Simulation summary

Within LAK on r2SCAN geometries, an O atom (bonded to 3 In and 1 Zn; 3.39 Å from the defect) at an O vacancy holding two H (charge 0; as two H on metals; the missing O was bonded to 1 In, 1 Ga and 2 Zn; nearest metals Ga at 1.9 Å, Zn at 2.2 Å, In at 2.4 Å, Zn at 2.5 Å and Ga at 3.5 Å) in amorphous InGaZnO4 (cooled at 3 K/ps) (remark: such values missed their lab check; a learned potential made the glass) is found to have a ¹⁷O C_Q of 2.08 MHz.

An O atom (bonded to 4 In; 2.61 Å from the defect) at an O vacancy holding two H (charge 0; as two H on metals; the missing O was bonded to 4 In; nearest metals In at 2.1 Å, In at 2.2 Å, In at 2.3 Å, In at 2.3 Å and In at 3.4 Å) in amorphous In-Ga-Zn oxide (In:Ga:Zn = 10:1:1) was studied in r²SCAN (remark: such values missed their lab check; a learned potential made the glass; the sign means little, as η is near 1), where its ¹⁷O C_Q equals -2.23 MHz and its quadrupolar asymmetry parameter η<sub>Q</sub> equals 0.90.